First-principles data

Compound, Case, Method, Remark, Stable charge with the Fermi level at the VBM of GaAs [e], Stable charge with the Fermi level at the CBM of GaAs [e]
a Ga vacancy near the interface of Al2O3 on Ga-terminated GaAs(001), "0.1 Å into the GaAs from interface 1, the upper cation-terminated (001) face of GaAs against Al2O3, at a site bonded to 2 As + 3 O", HSE06, one site in one model; shallow levels aren't counted; includes a wider rearrangement of the stack; the defect moves or rebonds away from this site, 1, -3
P vacancy point defect near the junction of GaAs(001) and In0.5Ga0.5P lattice-coherent with it in the plane, "depth in In0.5Ga0.5P = 3.5 Å relative to interface 1, first-shell neighbours 2×Ga, 2×In", TASK, one site in one model; shallow levels aren't counted; includes a wider rearrangement of the stack, 1, -3